DFT results

Task: estimate the DFT-r2SCAN result for the (001) surface of HfVO4 (C2/m).
Answer: γ_surf 0.92 J/m^2